{"compound": "Pb3SnTi2O9", "space_group": "P4mm", "method": "SevenNet-l3i5 (machine-learned potential)", "average volume per atom [Å^3/atom]": 14.5}
{"compound": "CoPtSi2", "space_group": "No. 4", "method": "PBE", "average volume per atom [Å^3/atom]": 12.8}
{"compound": "C3Si5", "space_group": "No. 6", "system": "under uniaxial strain of +2% in the [100] direction", "method": "GFN1-xTB (tight binding)", "near-Fermi-level density of states (DOS, window half-width ≈ 0.2 eV) [states/eV per atom]": 0.134, "energy relative to the unstrained structure [meV atom⁻¹]": 3.923, "applied uniaxial stress (σ > 0 for tension) [GPa]": 4.437}
{"compound": "AlGaInSb3", "space_group": "No. 44", "system": "(100) biaxial strain, ε = +2%", "method": "PET-OMat-S (machine-learned potential)", "energy relative to the unstrained structure [meV atom⁻¹]": 6.801, "average in-plane normal stress (+ tensile, − compressive) [GPa]": 1.655}
{"compound": "scandium tantalate (ScTaO4)", "space_group": "No. 7", "method": "PBEsol", "compression modulus [GPa]": 181}
{"compound": "stannite Cu2HgSe4Sn", "system": "+4.5% strain along [001], no Poisson relaxation", "method": "PBEsol", "energy relative to the unstrained structure [meV atom⁻¹]": 10.76}
{"compound": "HgSeTeZn", "space_group": "No. 156", "system": "lattice parameters set to CdZnSeTe values", "method": "PBEsol", "lowest optical-branch frequency at the BZ center (negative for an imaginary mode) [cm^-1]": 23.75}
{"compound": "FeIr", "space_group": "No. 166", "system": "(0001) biaxial strain, ε = -1.5%", "method": "PBE", "remark": "doubtful: the average over energy may be far from the value at the Fermi level itself, and can even change the other way", "near-Fermi-level density of states (DOS, window half-width ≈ 0.4 eV) [states/eV per atom]": 0.847}
{"compound": "6H-perovskite Ba3NaO9Ru2", "method": "PBE", "remark": "not the ground state", "E_f [eV atom⁻¹]": -1.88}
{"compound": "Au2Si2Y", "space_group": "No. 139", "method": "MS2", "remark": "doubtful: it includes the strain energy of another functional's geometry", "E_f [eV atom⁻¹]": -0.53}
{"compound": "IrCu2", "space_group": "I4/mmm", "method": "PET-OMat-S (machine-learned potential)", "lowest optical-branch frequency at the BZ center (negative for an imaginary mode) [cm^-1]": 129.4}
{"compound": "C4Cr3Ta3", "space_group": "No. 164", "system": "at p = 5 GPa", "method": "PBEsol", "net magnetic moment μ [μB per atom]": 0.22}